First-principles data

Sb on Ge's site in ZrGeO4 [I41/a] was studied in DD-RSH-CAM, where its transition level above valence band (+1/-1) equals 5.01 eV and its transition level below conduction band (+1/-1) equals 1.96 eV.

Within HSE, interstitial Ge in GeSb2Te4 [R3m] (remark: further charges may be stable) is found to have a transition level above valence band (+2/0) of 0.30 eV and a transition level below conduction band (+2/0) of 0.10 eV.

Within PBE0, Mg on Al's site next to interstitial H in rhombohedral LaAlO3 [R-3c] (remark: a level of Mg_Al–H_i may be missing) is found to have a transition level above valence band (+2/+1) of 0.45 eV, a transition level above valence band (+1/0) of 0.57 eV and a transition level above valence band (0/-2) of 4.85 eV.

Within r2SCAN with HSE06 band edges, a Tiᵢ center in monoclinic HfO₂ is found to have a transition level above valence band (+2/+1) of 4.01 eV and a transition level below conduction band (+2/+1) of 1.68 eV.

W on Nb's site in tetragonal YNbO4 [I41/a] was studied in DD-RSH-CAM, where its transition level above valence band (0/-1) equals 5.33 eV and its transition level below conduction band (0/-1) equals 1.30 eV.

Gd on Hg's site in Ag2HgSnTe2S2 [C2] was studied in r2SCAN+rVV10 with HSE06 band edges (remark: 4f levels left out), where its transition level above valence band (+1/0) equals 0.65 eV and its transition level below conduction band (+1/0) equals 0.01 eV.

A V_P center in orthorhombic MgCaBaSbP [#36] was studied in DD-RSH-CAM, where its transition level above valence band (+2/+1) equals 0.26 eV, its transition level below conduction band (+2/+1) equals 1.17 eV, its transition level above valence band (+1/0) equals 1.19 eV and its transition level below conduction band (+1/0) equals 0.23 eV.

Within HSE, a F_Se center in cubic RhPSe [#198] (remark: further charges may be stable) is found to have a transition level above valence band (+1/0) of 1.66 eV and a transition level below conduction band (+1/0) of 0.19 eV.

Within HSE, interstitial Sr in SrMgGe [Pnma] (remark: further charges may be stable) is found to have a transition level above valence band (+2/+1) of 0.37 eV, a transition level below conduction band (+2/+1) of 0.02 eV, a transition level above valence band (+1/0) of 0.39 eV and a transition level below conduction band (+1/0) of 0.00 eV.

Within HSE, a Hᵢ center in cubic CoP₃ [#204] is found to have a transition level above valence band (0/-1) of 0.00 eV and a transition level below conduction band (0/-1) of 0.19 eV.

A F_Te center in altaite (PbTe) was studied in DD-RSH-CAM, where its transition level above valence band (+1/-1) equals 0.82 eV and its transition level below conduction band (+1/-1) equals 0.11 eV.

Within HSE, a V_Si center in rhombohedral BaSiO₃ [#166] (site 6c at 0 0 0.38) (remark: further charges may be stable) is found to have a transition level above valence band (0/-2) of 0.76 eV, a transition level above valence band (-2/-4) of 1.43 eV and a transition level below conduction band (-2/-4) of 3.88 eV.